Simulation summary

According to r²SCANh, YTaN2 (P63/mmc) has a density of 10.32 g/cm³ and an energy above competing phases of 28 meV/atom. According to r²SCANh, Mg8Nb7O24(PO4) (P1) has a density of 4.00 g/cm³ and an energy above competing phases of 57 meV/atom. At the r2SCAN level, HgCdSi2As4 (I-4) shows a density of 5.79 g/cm³, an energy above competing phases of 19 meV/atom and a cohesive energy of 2.91 eV/atom. According to r2SCAN, AcRhSi3 (P4/nmm, tetragonal) has a density of 7.30 g/cm³, a cohesive energy of 5.25 eV/atom and a states at Fermi level of 0.477 per eV per atom. At the r2SCAN level, BaPaW2N6 (P4/mmm, tetragonal) shows a density of 8.92 g/cm³, an energy above competing phases of -60 meV/atom, a cohesive energy of 6.44 eV/atom and a states at Fermi level of 0.29 per eV per atom. At the r²SCANh level, Ca3Ag8PbV16O48 (P422, tetragonal) shows a density of 4.27 g/cm³ and an energy above competing phases of -2 meV/atom. At the r²SCAN+rVV10 level, NbMoInB2 (Immm, orthorhombic) shows a density of 7.80 g/cm³, an energy above competing phases of 29 meV/atom, a cohesive energy of 6.14 eV/atom and a states at Fermi level of 0.36 per eV per atom. At the r²SCAN+rVV10 level, RbNaIn2F6 (Pc) shows a density of 4.70 g/cm³, an energy above competing phases of 31 meV/atom and a cohesive energy of 4.02 eV/atom. According to r2SCAN, BaBi2Se4 (Imma, orthorhombic) has a density of 6.13 g/cm³, an energy above competing phases of 85 meV/atom and a cohesive energy of 3.33 eV/atom. According to r2SCAN, NaMoO3 (Pnma, orthorhombic) has a density of 4.90 g/cm³, a cohesive energy of 5.24 eV/atom and a states at Fermi level of 0.225 per eV per atom. At the r2SCAN level, Cs2Pd9Pt6Te30 (P-31m) shows a density of 8.07 g/cm³, an energy above competing phases of 31 meV/atom, a cohesive energy of 3.40 eV/atom and a states at Fermi level of 0.42 per eV per atom. At the r²SCAN+rVV10 level, Sb7Te (R3m) shows a density of 6.45 g/cm³, an energy above competing phases of 89 meV/atom, a cohesive energy of 2.70 eV/atom and a states at Fermi level of 0.52 per eV per atom. At the r2SCAN level, Cs3TlGa4Te8 (P2, monoclinic) shows a density of 4.89 g/cm³ and a cohesive energy of 2.86 eV/atom. According to r2SCAN, Nb3Ge2N2 (P-6m2, hexagonal) has a density of 7.92 g/cm³, an energy above competing phases of 225 meV/atom, a cohesive energy of 5.91 eV/atom and a states at Fermi level of 0.42 per eV per atom. At the r²SCAN+rVV10 level, LaAl3O6 (C2/c, monoclinic) shows a density of 4.06 g/cm³, an energy above competing phases of 138 meV/atom and a cohesive energy of 6.64 eV/atom. According to r²SCAN+rVV10, BaMn2Bi2 (I4/mmm, tetragonal) has a density of 7.54 g/cm³, an energy above competing phases of -9 meV/atom and a cohesive energy of 3.39 eV/atom.